Bi2VO5 [I4mm] was studied in r2SCAN+U, where its ρ equals 8.06 g cm⁻³ and its formation energy with respect to competing phases equals 60 meV/atom. Hf3W2Ge3C [P63/mcm] was studied in DFT-r2SCAN, where its ρ equals 13.51 g cm⁻³, its formation energy with respect to competing phases equals 0 meV/atom, its cohesive energy equals 6.63 eV per atom and its DOS(EF) equals 0.46 per eV per atom. Sn2OF5 [C2/m] was studied in DFT-r2SCAN, where its ρ equals 5.05 g cm⁻³, its formation energy with respect to competing phases equals -17 meV/atom and its cohesive energy equals 4.21 eV per atom. Within DFT-r2SCAN, SrBe2WO6 [I41/a] is found to have a ρ of 5.34 g cm⁻³, a formation energy with respect to competing phases of 186 meV/atom and a cohesive energy of 6.18 eV per atom. NbZnGa2 [I-4m2] was studied in DFT-r2SCAN, where its ρ equals 7.92 g cm⁻³, its cohesive energy equals 3.67 eV per atom and its DOS(EF) equals 0.31 per eV per atom. Within r2SCAN+U, Rb3Co4O8 [P-4] is found to have a ρ of 3.98 g cm⁻³ and a formation energy with respect to competing phases of 61 meV/atom. IrCuGe [Fdd2] was studied in DFT-r2SCAN, where its ρ equals 13.51 g cm⁻³, its formation energy with respect to competing phases equals 162 meV/atom, its cohesive energy equals 5.03 eV per atom and its DOS(EF) equals 0.15 per eV per atom. ThCr2Si2-type BaRh2As2 [I4/mmm] was studied in DFT-r2SCAN, where its ρ equals 7.65 g cm⁻³, its formation energy with respect to competing phases equals -102 meV/atom, its cohesive energy equals 4.67 eV per atom and its DOS(EF) equals 0.65 per eV per atom.